At the DFT-HSE06 level, AgInCl4 in I-4 (at 1.5 GPa) (remark: without LO-TO splitting) shows an ω_max(Γ) of 322 cm⁻¹.
According to vdW-DF, cubic LiRuIn2 in Fm-3m (remark: without LO-TO splitting) has an ω_max(Γ) of 282 cm⁻¹.
At the MACE-MPA-0 (machine-learned potential) level, Ta2Pd in P4/nmm (remark: without LO-TO splitting) shows an ω_max(Γ) of 165 cm⁻¹.
At the PET-OMat-S+D3(BJ) (machine-learned potential) level, monoclinic Ag2CO3 (remark: without LO-TO splitting) shows an ω_max(Γ) of 1482 cm⁻¹.
According to DFT-r2SCAN, orthorhombic In3BP4 in Pmm2 (remark: without LO-TO splitting) has an ω_max(Γ) of 643 cm⁻¹.
According to DFT-PBEsol, rhombohedral BaAgCuSi in R3m (remark: without LO-TO splitting) has an ω_max(Γ) of 275 cm⁻¹.
At the DFT-PBEsol level, tetragonal MgSc4Zr in P4/mmm (remark: without LO-TO splitting) shows an ω_max(Γ) of 241 cm⁻¹.
At the DFT-PBEsol level, Ag4S3O3 in P1 (remark: without LO-TO splitting) shows an ω_max(Γ) of 519 cm⁻¹.